Simulation summary

ReTe2 (P-3m1, #164); DFT-r2SCAN (remark: doubtful: it includes the strain energy of another functional's geometry); energy relative to the trigonal prismatic (2H) structure: 82.92 meV/atom
1T-TaS2; DFT (LDA) (remark: doubtful: it includes the strain energy of another functional's geometry); energy relative to the trigonal prismatic (2H) structure: 22.01 meV/atom
3R-TaSe2, initialized in form 1 of R3m; DFT (LDA) (remark: doubtful: it includes the strain energy of another functional's geometry); energy relative to the trigonal prismatic (2H) structure: -5.63 meV/atom
WTe2 (Pa-3, #205); WC (remark: doubtful: it includes the strain energy of another functional's geometry); energy relative to the trigonal prismatic (2H) structure: 474.5 meV/atom